r²SCAN gives the (100) surface of Nb3MoCN2 in I4mm (8.7 Å film) a mean distance to the nearest neighbour of 2.116 Å, a distance between the film's outermost nuclei of 7.005 Å and a shortest distance between two atoms of 2.057 Å.

PBE+D3 predicts that the (010) face of monoclinic InGaAlSb3 in Cm, #8 (slab thickness = 6.6 Å) has an electron affinity of 4.48 eV.

r2SCAN+rVV10 gives a sheet of orthorhombic SnO (tin monoxide) in Pmn21, #31 (1L) (remark: doubtful) a mean electron effective mass of 0.68 electron masses.

optB86b-vdW gives IrPtGeSi in Pmn21 a density of states within about 0.2 eV of the Fermi level of 0.145 states/eV per atom.